Calculated properties

HSE06 on r²SCAN geometries gives Si3Ge (P-4m2) containing 1.5×10²¹ cm⁻³ of substitutional P_Si (4.17% of the Si sublattice) (ordered alloy, periodic array of neutral dopants, site beside 4 Si, at the undoped r2SCAN lattice, site symmetry -42m, no spin-orbit coupling) (remark: not checked against measurements; another form is close in energy, and other methods may prefer it) a carrier group velocity at the Fermi surface divided by that of the pristine host band, corrected for the array's zone folding of 0.98, a retained spectral weight (unfolded band, Fermi surface) of 96 %, a proportion of the band's wavefunction weight on P sites at E = E_F of 5.0 % and a replaced-atom character of the undoped band at the Fermi surface of 2.1 %.
r²SCAN predicts that Zr-doped β-Ga2O3 (C2/m, 2.5% of Ga sites substituted, 9.5×10²⁰ cm⁻³) (neutral dopant in a periodic supercell, site coordinated by 6 O, undoped r2SCAN lattice parameters, without SOC) (remark: not checked against measurements) has a carrier group velocity at the Fermi surface divided by that of the pristine host band, corrected for the array's zone folding of 0.97, a retained spectral weight (unfolded band, Fermi surface) of 96 %, a proportion of the band's wavefunction weight on Zr sites at E = E_F of 1.4 % and a replaced-atom character of the undoped band at the Fermi surface of 1.3 %.
r²SCAN predicts that Si3Ge (P-4m2) doped with aluminum to 3.8×10²⁰ cm⁻³ (1.04% of the silicon sites) (ordered alloy, periodic array of neutral dopants, site beside 2 Si and 2 Ge, at the undoped r2SCAN lattice, site symmetry mm2, no spin-orbit coupling) (remark: not checked against measurements; another form is close in energy, and other methods may prefer it) has a carrier group velocity at the Fermi surface divided by that of the pristine host band, corrected for the array's zone folding of 0.97, a retained spectral weight (unfolded band, Fermi surface) of 91 %, a proportion of the band's wavefunction weight on Al sites at E = E_F of 2.2 % and a replaced-atom character of the undoped band at the Fermi surface of 0.7 %.
r²SCAN predicts that hexagonal ZnO (P63mc) with Cd substituting for 2.78% of the Zn atoms (1.2×10²¹ cm⁻³) (periodically repeated neutral dopants, lattice constants fixed at the undoped r2SCAN values, no SOC) (remark: not checked against measurements) has a folding-corrected conduction band slope dE/dk relative to the undoped band's, at the energy one electron per dopant would fill up to of 0.99, a spectral weight of the unfolded conduction band at the level corresponding to one electron per dopant of 99 %, a Cd character of the CB (at E_F for 1 e⁻ per dopant) of 3.1 % and a projection of the pristine host conduction band onto the atom the dopant replaces, at the Fermi energy assuming one electron per dopant of 1.2 %.
r²SCAN gives R3m InGaZnO4 with Sb substituted for 4% of the Ga atoms (4.9×10²⁰ cm⁻³) (Ga and Zn on separate crystal planes, periodically arranged neutral dopants, cell fixed to the undoped r2SCAN one, spin-orbit interaction omitted) (remark: not checked against measurements) a folding-corrected conduction band slope dE/dk relative to the undoped band's, at the energy one electron per dopant would fill up to of 0.89, a spectral weight of the unfolded conduction band at the level corresponding to one electron per dopant of 78 %, a Sb character of the CB (at E_F for 1 e⁻ per dopant) of 4.0 % and a projection of the pristine host conduction band onto the atom the dopant replaces, at the Fermi energy assuming one electron per dopant of 0.6 %.
HSE06 on r²SCAN geometries gives Si (Fd-3m) with Ge on 3.12% of the Si sites (1.5×10²¹ cm⁻³) (periodic array of neutral dopants, at the undoped r2SCAN lattice, no spin-orbit coupling) (remark: not checked against measurements) a folding-corrected conduction band slope dE/dk relative to the undoped band's, at the energy one electron per dopant would fill up to of 1, a spectral weight of the unfolded conduction band at the level corresponding to one electron per dopant of 99 %, a Ge character of the CB (at E_F for 1 e⁻ per dopant) of 3.9 % and a projection of the pristine host conduction band onto the atom the dopant replaces, at the Fermi energy assuming one electron per dopant of 3.1 %.
TASK on r²SCAN geometries predicts that hexagonal ZnO (P63mc) with Be substituting for 2.78% of the Zn atoms (1.2×10²¹ cm⁻³) (periodically repeated neutral dopants, lattice constants fixed at the undoped r2SCAN values, no SOC) (remark: not checked against measurements) has a folding-corrected conduction band slope dE/dk relative to the undoped band's, at the energy one electron per dopant would fill up to of 0.99, a spectral weight of the unfolded conduction band at the level corresponding to one electron per dopant of 98 %, a Be character of the CB (at E_F for 1 e⁻ per dopant) of 0.4 % and a projection of the pristine host conduction band onto the atom the dopant replaces, at the Fermi energy assuming one electron per dopant of 1.2 %.
TASK on r²SCAN geometries gives bulk SiGe (F-43m) in which Sb substitutes for 6.25% of the Si (N_Sb = 1.5×10²¹ cm⁻³) (non-SOC calculation, ordered alloy host at its undoped r2SCAN lattice constants, periodic neutral impurity array) (remark: not checked against measurements) a carrier group velocity at the Fermi surface divided by that of the pristine host band, corrected for the array's zone folding of 1, a retained spectral weight (unfolded band, Fermi surface) of 91 %, a proportion of the band's wavefunction weight on Sb sites at E = E_F of 9.1 % and a replaced-atom character of the undoped band at the Fermi surface of 3.0 %.
TASK on r²SCAN geometries gives SiGe (F-43m) with Bi on 0.926% of the Si sites (2.2×10²⁰ cm⁻³) (ordered alloy, periodic array of neutral dopants, at the undoped r2SCAN lattice, no spin-orbit coupling) (remark: not checked against measurements) a carrier group velocity at the Fermi surface divided by that of the pristine host band, corrected for the array's zone folding of 1, a retained spectral weight (unfolded band, Fermi surface) of 83 %, a proportion of the band's wavefunction weight on Bi sites at E = E_F of 1.2 % and a replaced-atom character of the undoped band at the Fermi surface of 0.4 %.
TASK on r²SCAN geometries gives tellurium-doped GaAs (F-43m) with a dopant concentration of 6.9×10²⁰ atoms/cm³ (3.12% of the arsenic replaced) (periodically repeated neutral dopants, lattice constants fixed at the undoped r2SCAN values, no SOC) (remark: not checked against measurements) a carrier group velocity at the Fermi surface divided by that of the pristine host band, corrected for the array's zone folding of 1, a retained spectral weight (unfolded band, Fermi surface) of 98 %, a proportion of the band's wavefunction weight on Te sites at E = E_F of 1.7 % and a replaced-atom character of the undoped band at the Fermi surface of 1.2 %.
HSE06 on r²SCAN geometries gives B-substituted 4H-SiC (P63mc, 6.25% of Si atoms replaced, dopant density 3.0×10²¹ cm⁻³) (neutral dopant in a periodic supercell, hexagonal site with 4 C neighbors, undoped r2SCAN lattice parameters, 3m site symmetry, without SOC) (remark: not checked against measurements; another form is close in energy, and other methods may prefer it) a carrier group velocity at the Fermi surface divided by that of the pristine host band, corrected for the array's zone folding of 1.05, a retained spectral weight (unfolded band, Fermi surface) of 81 %, a proportion of the band's wavefunction weight on B sites at E = E_F of 4.3 % and a replaced-atom character of the undoped band at the Fermi surface of 1.8 %.
r²SCAN gives 7.6×10²⁰ cm⁻³ Sb-doped SiC (polytype 3C, F-43m, Si-site dopant fraction 1.56%) (periodically repeated neutral dopants, lattice constants fixed at the undoped r2SCAN values, no SOC) (remark: not checked against measurements) a carrier group velocity at the Fermi surface divided by that of the pristine host band, corrected for the array's zone folding of 0.99, a retained spectral weight (unfolded band, Fermi surface) of 99 %, a proportion of the band's wavefunction weight on Sb sites at E = E_F of 4.7 % and a replaced-atom character of the undoped band at the Fermi surface of 1.1 %.